Computed values

Within HSE06 on r2SCAN+rVV10 geometries, polar orthorhombic (Pca21) HfO2 with Gd on 6.25% of the cation sites and compensating vacancies on 1.56% of the O sites ((111) film at -2% biaxial strain, one quasi-random Hf30Gd2O63 cell, uniform polarization reversal with the polar and spacer layers swapping roles) (remark: 4f levels left out) is found to have a calculated band gap (at the transition state) of 5.21 eV.
the cleavage of the Si–Cl bond in Si(SiH3)3–Cl (a cluster model of halogen-etched silicon) by HF in aqueous solution (no extra explicit waters, [etchant] = 1 mol/L, direct path with no adduct formed) was studied in r2SCAN-D4/SMD//B3LYP-D4 (remark: this method missed its lab check), where its Gibbs free energy of activation ΔG‡ at 25 °C for the greatest climb from the reactants or any previously reached minimum equals 147.0 kJ/mol and its log10 of the reaction rate per bond in 1/s from the Eyring equation at 25 °C with 1 M etchant equals -13.0.
The complex formed by the Zn vacancy and a N substitutional on O (V_Zn–N_O) in monoclinic InGaZnO4 (indium gallium zinc oxide) (space group P2/m) (ordered cation arrangement, at the O site with 2 Ga and 2 Zn nearest neighbours, mean distance 1.99 Å, net magnetization 1 μB in charge state +2 and 2 μB in charge state +1, metastable structure in charge state +2) was studied in r2SCAN (remark: the same atoms are lower as another defect; such energies were too low in their lab check), where its E_abs for hole photoemission to the valence band from q = +2 (vertical) equals 1.77 eV.
polar orthorhombic (Pca21) HfO2 with Sc on 3.12% of the cation sites and H on 1.56% of the anion sites (stress-free, one quasi-random Hf31ScO63H cell, lowest unconstrained path found for polarization reversal in 32 formula units) was studied in r2SCAN+rVV10, where its transition-state cell volume normalized per cation site equals 32.82 Å³ and its calculated band gap (at the transition state) equals 4.84 eV.
Within HSE06 on r2SCAN geometries, an O atom (bonded to 2 In and 1 Zn at 2.04 to 2.15 Å) in amorphous In-Ga-Zn oxide (In:Ga:Zn = 1:2:1) (defect-free, quenched sample 5) (remark: such values missed their lab check; a learned potential made the glass) is found to have a ¹⁷O C_Q of -2.98 MHz.
A Gd substitutional on Hf (Gd_Hf) in hafnon (hafnium(IV) silicate) was studied in DD-RSH-CAM (remark: a lower state may be missing; a charge may not be stable; this method missed its lab check; 4f levels left out), where its acceptor ionization energy (0/−) equals 1.46 eV and its trap depth Ec − Et (0/−) equals 7.43 eV.
Within ωB97M-V//ωB97X-D3(BJ), the gas-phase ion-pair formation e⁻ + SiH2(NMe2)2 → SiH2(NMe2)⁻ + NMe2⁺ (rearranged) + e⁻ (remark: not checked against measurements) is found to have a reaction threshold energy from thermochemistry at 0 K of 8.58 eV.
Within HSE06-D3(BJ)//r2SCAN+rVV10 with a CCSD(T) cluster correction, the etch step (*C)2(*CH)CH + HCl(g) → (*C)2(*CH)CCl + H2(g) (HCl replacing H) on diamond(100)-(2×1), with one H on each dimer atom (1.01 nm² cell) (remark: not checked against measurements) is found to have a ΔE_ads prior to reaction (< 0 when bound) of -0.14 eV, a net energy change from isolated reactants to isolated products of 0.63 eV, an adsorbed product complex energy with respect to the isolated reactants of 0.57 eV and a desorption energy of the gas-phase product of 0.06 eV.
gaseous Ir(allyl)(CO)3 (name: (allyl)tricarbonyliridium) was studied in G0W0@ωB97X-D3(BJ)//ωB97X-D3(BJ) (remark: not checked against measurements), where its ionisation energy of occupied level 19, counted from the highest, degenerate levels grouped equals 22.0 eV, its ionisation energy of occupied level 20, counted from the highest, degenerate levels grouped equals 25.6 eV and its ionisation energy of occupied level 21, counted from the highest, degenerate levels grouped equals 34.7 eV.
Within r2SCAN, an O atom (bonded to 1 In and 3 Ga; 3.61 Å from the defect) at interstitial H (charge +1; as a hydroxyl; nearest metals Zn at 2.4 Å, Ga at 2.5 Å, In at 2.6 Å, In at 2.8 Å and In at 2.9 Å) in a-In–Ga–Zn–O with cation ratio In:Ga:Zn = 4:1:1 (remark: not checked against measurements; a learned potential made the glass; without the cell's charged background, about 0.2 eV higher per unit of positive charge; with the core hole its sign may differ) is found to have an O 1s XPS binding energy shift (initial-state approximation) referenced to the mean of all O sites in the defect-free film of 0.89 eV and an initial-state O 1s core-level binding energy shift relative to the same atom in the defect-free structure of 0.09 eV.
an As DB (AsGaIn back-bonded) near Al2O3/In0.5Ga0.5As(001) with As termination (1.4 Å into the In0.5Ga0.5As from interface 2, the lower As-terminated (001) face of In0.5Ga0.5As against Al2O3, total charge 0, reaction: As-H → H in one of that atom's back bonds) was studied in HSE06 + transition-state theory with a kT/h prefactor (remark: one path at one site in one model; the bonds that change differ from those named; not checked against measurements), where its log10 kr (s⁻¹, ZPE-corrected, T = 125 °C) equals -5.0 and its log10 kr (s⁻¹, ZPE-corrected, T = 400 °C) equals 2.6.
Within r2SCAN, a vanadium substitutional on B in zinc-blende boron monoarsenide (lowest formation energy configuration for each q) (remark: not checked against measurements) is found to have an Ω_rel for q = -1 with EF at the valence-band maximum of 11.7 Å³, a relaxation volume for q = -1, EF at the CBM of 12.9 Å³, a strain derivative of the defect formation energy, dE_f/dε, for biaxial tension in the (001) plane, q = -1, EF at the VBM of -159 meV/%, a rate of change of the formation energy with uniaxial-stress tensile strain along [110], q = -1, Fermi energy at the valence band edge, lowest value over orientations of -83 meV/% and a formation energy change per unit tensile strain under [110] uniaxial stress, highest value over orientations, q = -1, EF at the valence band maximum of -73 meV/%.
Within r2SCAN, an In atom (bonded to 5 O; 3.53 Å from the defect) at an O vacancy holding two H (charge +2; as one H on metal and a hydroxyl; the missing O was bonded to 4 In; nearest metals In at 2.1 Å, In at 2.1 Å, In at 2.4 Å, In at 2.6 Å and In at 3.5 Å) in In2O3 with an amorphous structure (remark: not checked against measurements; a learned potential made the glass; without the cell's charged background, about 0.2 eV higher per unit of positive charge; with the core hole its sign may differ) is found to have an In 1s XPS binding energy shift (initial-state approximation) referenced to the mean of all In sites in the defect-free film of -0.05 eV and an initial-state In 1s core-level binding energy shift relative to the same atom in the defect-free structure of 0.00 eV.
Within RPBE on rescaled r2SCAN geometries, an excess carbon atom in a-TaC (one cell, migration-limiting saddle on the easiest endless route, neighbours C 1.46 Å, Ta 2.01 Å, Ta 2.04 Å, Ta 2.11 Å, zero-point energy not included) (remark: not checked against measurements; the glass itself settled at a site, which makes this unsure; a cell of the glass isn't fully settled; the settled glass's own saddles weren't calculated, which makes the barrier unsure; a most stable site has a host atom moved to another place, and a lower one may have been missed; the chain of hops may not join up in DFT; exchange with the host's own atoms wasn't searched, and may be easier; for H in metallic glasses such barriers are mostly above the measured ones; a learned potential made the glass) is found to have a diffusion barrier of 3.49 eV.
Within rev-vdW-DF2, the band of the symmetric Hf-O stretch of OH bonded to two Hf (mixed with the symmetric Hf-O stretch of O bonded to two Hf; 3 modes per cell) at the reacting site before the step (O)2HfCl2* + H2O → (O)2HfCl(OH)* + HCl (earlier: HfCl4 binds at O-H and loses Cl as HCl, then the grafted group loses Cl as HCl to another O-H) on hydroxylated m-HfO2(-111) surface (OH coverage: 2.3 nm⁻² terminal, 2.3 nm⁻² bridging) (1.3 nm² supercell) (remark: not checked against measurements; less sure, as it couples to atoms that were held) is found to have an infrared intensity per cell for polarization perpendicular to the surface of 30 km/mol.
The reaction As-Se + HCl → As-Cl + H-Se of one molecule with one As-Se bond in amorphous-phase As2Se3 (for one 2.42 Å As–Se bond chosen for its low-energy transition state, attacked As coordinated by 3 Se, leaving Se by 2 As, As–Se–As angle 105°) was studied in transition-state theory on r2SCAN+rVV10 (remark: not checked against measurements; a learned potential made the glass; the attacked bond doesn't fully break; no tunnelling or back reaction), where its pre-exponential factor including the ZPE term at 900 °C (log10 of the value in s⁻¹) equals 12.8.
Within r2SCAN molecular dynamics, the recoil ejection of H from the surface of initially clean Si(100)-p(2×2) (asymmetric dimers) with 3.4 H/nm² added (outward normal impulse on an outermost hydrogen atom bound to 1 surface silicon atom, recoil energy 3.7 eV, one trajectory in a 1.18 nm² simulation cell at 0 K) is found to have a largest force drawing H back toward the surface of 2.89 eV/Å, a H height change z − z0 at the peak restoring force of 0.53 Å, an off-normal flight angle at the point of H escape of 27 °, a kinetic energy of the outgoing hydrogen atom transverse to the surface normal as it comes free of 0.05 eV, a total kinetic energy of the slab atoms at the moment the H comes clear of 0.03 eV and a largest slab-atom displacement at the moment the ejected H comes clear of 0.08 Å.
Within HSE06, substitutional iron (Fe_Ga) with additional hydrogen near the a-SiO2/a-InGaZnO4 heterointerface (2.6 angstroms inside the InGaZnO4 (amorphous) from interface 1) (remark: one site in one model; includes a wider rearrangement of the stack; not checked against measurements) is found to have a binding energy of H relative to interstitial H at 6.0 Å into the amorphous InGaZnO4, positive for bound, EF at the a-InGaZnO4 VBM of 0.11 eV.
The reaction O-WF5* + iPrOH → O-WF4(OiPr)* + HF (co-reactant's ligand exchange; following O-H* + WF6 → O-WF5* + HF; the grafted W is bonded to one O of the surface) on α-cristobalite SiO2(101) with a single-silanol density of 4.9 nm⁻² (1.63 nm² surface cell) was studied in r2SCAN+rVV10 (remark: not checked against measurements), where its ΔE_ads of the pre-reaction complex (negative when bound) equals -0.95 eV, its net energy change from isolated reactants to isolated products equals -0.33 eV, its E_rxn at the preferred site among those considered (non-interacting reactants to non-interacting products) equals -0.45 eV, its reaction energy ΔE from non-interacting reactants to adsorbed products, desorption not included equals -0.64 eV and its gaseous product desorption energy equals 0.31 eV.
Within rev-vdW-DF2, the reaction AlH2(CH3)* → AlH2* + CH3* on Al/Cu-terminated θ-CuAl2(101) (remark: this method missed its lab check) is found to have a reaction barrier measured from the adsorbed reactant of 0.57 eV and a transition-state energy relative to the gas-phase reactant of -1.06 eV.
Within ωB97M-V//ωB97X-D3(BJ), gaseous Zr(SiMe3)(OMe)3 (name: trimethoxo(trimethylsilyl)zirconium) (remark: not checked against measurements) is found to have a vertical ionization energy of 7.54 eV and an adiabatic IP of 6.87 eV.
The band of the Ru-C stretch of CH bonded to two C and Ru (mixed with the skeletal bend at CH bonded to two C and Ru; the higher in wavenumber of 2 such; one mode per cell) at the reacting site after the step Ru(chd)(CO)3 → Ru(chd)(CO)2* + CO (chd = 1,3-cyclohexadiene) on hydroxylated α-Al2O3(0001) (15.3 bridging OH/nm²) (1.4 nm² supercell) was studied in PBEsol (remark: the product may have lower forms), where its mean bond distance of the stretching bonds equals 2.132 Å.
The complex formed by the N vacancy and an As substitutional on N (V_N–As_N) in α-gallium mononitride (net spin moment: 0 μB for charge +1, 1 μB for charge 0, metastable defect configuration for charge +1) was studied in HISS (remark: such values missed their lab check), where its full width at half maximum of the emission band at 0 K for hole capture at charge 0 equals 0.41 eV.
Within ωB97M-V/SMD//B3LYP-D4 with no outer waters, the aqueous conversion of [La(C6H4O2)(OH)(H2O)4] (distorted pentagonal bipyramidal, singlet, ligand bound by 2 phenolic O) to [La(C6H4O2)(OH)(H2O)5] (dodecahedral, singlet, ligand bound by 2 phenolic O) (balanced by liquid water; ligand, in any protonation state: catecholate) (remark: not checked against measurements) is found to have a Gibbs energy change under standard-state conditions at 25 °C of 11.9 kJ/mol.